We ran MACE-MPA-0 (machine-learned potential) on PdNiP in P4/nmm (remark: doubtful: the cell is unstable against strain in DFT) and found that its elastic tensor component C$_{44}$ is 24.25 GPa, its isotropic Poisson ratio (VRH) is 0.413, its polycrystalline longitudinal sound velocity is 4.571 km/s, its polycrystalline transverse sound velocity is 1.763 km/s and its Debye temperature Θ$_D$ from the average sound velocity is 253.8 K. When Zn on the Cu site in tetragonal Cu$_2$Mg$_2$Ca in No. 139 (substituted fraction x = 1/10) is calculated with PBEsol, the density of states within about 0.4 eV of the Fermi energy is 0.481 states/eV per atom. When a neutral Ba monovacancy in tetragonal Zn$_2$Rh$_2$Ba in No. 139 (cell size N$_{atoms}$ = 25) is calculated with optPBE-vdW, the density of states within about 0.4 eV of the Fermi energy is 0.622 states/eV per atom. We ran r²SCAN+D3(BJ) on an ultrathin sheet of monoclinic Ta$_2$Te$_3$ in No. 12 (2 monolayers) and found that its E$_{vac}$ − E$_F$ is 4.76 eV. When Al on the Zn site in tetragonal Ga$_3$ZnRh$_4$La$_2$ in No. 115 (substituted fraction x = 1/4) is calculated with r²SCAN+rVV10, the substitutional energy is -0.72 eV. We ran r²SCAN+D3(BJ)-ATM on tetragonal PdRh$_2$Si$_2$ in No. 127 and found that its density of states within about 0.2 eV of the Fermi energy is 0.365 states/eV per atom. When rhombohedral ordered Mg$_{0.5}$Cd$_{0.5}$Te in No. 160 is calculated with r2SCAN, the cell length a is 4.608 Å and the lattice parameter c is 45.05 Å. When the (100) surface of LaTiAlGe2 in I-4m2 (6.1 Å film) is calculated with r²SCAN+SOC, the theoretical energy gap is 0.00 eV. When cubic NiCa$_2$O$_4$ in No. 227 is calculated with PBEsol, the ΔH$_f$ is -1.78 eV/atom. When Se substituting for N (site 3 of 3) in Y2C3N6 in C2/m (1 in 18) is calculated with r2SCAN, the substitutional energy is 3.93 eV. When B substituting for N (3-fold site) in W2N3 in P63/mmc (1 in 24) is calculated with HSE06 (remark: doubtful: it includes the strain energy of another functional's geometry), the substitutional energy is -5.36 eV. When tetragonal Co$_2$HfSc in No. 123 is calculated with PET-OMat-S (machine-learned potential), the ΔH$_f$ is -0.41 eV/atom. We ran r2SCAN on Li substituting for Al (site 1 of 3) in MnAl6 in Cmcm (1 in 24) and found that its substitutional energy is 0.67 eV. We ran r²SCAN+D3(BJ) on an ultrathin sheet of monoclinic Mo$_3$Ti$_2$S$_{10}$ in No. 8 (thickness 1 layer) and found that its mean nearest-neighbour distance is 2.405 Å, its vertical height h between the lowest and highest atoms is 3.120 Å, its cell length a is 3.227 Å and its lattice parameter b is 28.14 Å. We ran r2SCAN on the tetragonal PdHf$_2$Ge$_2$ (100) surface in No. 127 (film thickness 6.5 Å) and found that its mean nearest-neighbour distance is 2.603 Å, its vertical distance between the film's topmost and bottommost nuclei is 5.519 Å and its shortest interatomic contact is 2.482 Å. We ran HSE06 on the orthorhombic CdCa$_2$Sb$_2$ (010) surface in No. 62 (film thickness 6.9 Å) and found that its ionization energy is 4.28 eV.